{"formula": "magnesium sesquicarbide (Mg2C3)", "sg": "C2/m, No. 12", "case": "(100)-oriented surface, 4.7 Å film", "xc": "r²SCAN+D3(BJ)", "theoretical band gap [eV]": 1.8}
{"formula": "Rh2Pt(100) surface", "sg": "I4/mmm, No. 139", "case": "9.5 Å film", "xc": "HSE12", "theoretical band gap [eV]": 0.0}
{"formula": "Ca2NiCuSn4", "sg": "Amm2", "case": "(010) surface, 4.4 Å film", "xc": "BEEF-vdW", "theoretical band gap [eV]": 0.0}
{"formula": "Cu7GaAl4(001) surface", "sg": "P-1, No. 2", "case": "6.3 Å film", "xc": "HSE06", "theoretical band gap [eV]": 0.0}
{"formula": "Ag3Pd2Sn", "sg": "C2", "xc": "HISS+SOC", "theoretical band gap [eV]": 0.0}
{"formula": "Pt3Pd2Cu(10-10) surface", "sg": "P-3m1, No. 164", "case": "4.7 Å film", "xc": "LDA", "theoretical band gap [eV]": 0.0}
{"formula": "V4Pd3", "sg": "P6/mmm, No. 191", "xc": "HSE06", "theoretical band gap [eV]": 0.0}
{"formula": "La2CoRhO6(11-20) surface", "sg": "R-3, No. 148", "case": "11.2 Å film", "xc": "HSE06", "theoretical band gap [eV]": 1.6}
{"formula": "tin sesquiselenide (Sn2Se3)", "sg": "P-3m1, No. 164", "case": "2D slab, 1 layer", "xc": "r²SCAN+rVV10", "theoretical band gap [eV]": 0.0}
{"formula": "Ta", "sg": "Im-3m", "xc": "r²SCAN", "theoretical band gap [eV]": 0.0, "lab value": "band gap 0 eV (a metal, no gap)"}
{"formula": "GaAlBi2(110) surface", "sg": "I-42d, No. 122", "case": "9.0 Å film", "xc": "HSE12", "theoretical band gap [eV]": 1.1}
{"formula": "VIr8(110) surface", "sg": "I4/mmm, No. 139", "case": "11.4 Å film", "xc": "HSE06", "theoretical band gap [eV]": 0.0}